When V4Mo [R-3m] is calculated with LDA (VWN), the electronic density of states near the Fermi level (within about 0.2 eV) is 1.391 states/eV per atom.
We ran DFT (PBEsol) on the (110) surface of RhO2 [Pa-3] (10.2 Å film) and found that its electronic density of states near the Fermi level (within about 0.2 eV) is 0.722 states/eV per atom.
When Co$_{3}$Cu$_{2}$ [R-3m] is calculated with DFT (PBEsol), the electronic density of states near the Fermi level (within about 0.2 eV) is 0.813 states/eV per atom, the near-E$_{F}$ spin polarization is -58.58 %, the polycrystalline shear modulus in the Voigt-Reuss-Hill approximation is 95.00 GPa, the modulus of elasticity (Hill average) is 246.9 GPa, the elastic tensor component C$_{11}$ is 379.9 GPa and the elastic tensor component C$_{12}$ is 146.3 GPa.
When the (110) surface of Ta$_{3}$WMo [C2/m] (8.6-Å-thick slab) is calculated with hybrid DFT (HSE06), the electronic density of states near the Fermi level (within about 0.2 eV) is 0.617 states/eV per atom.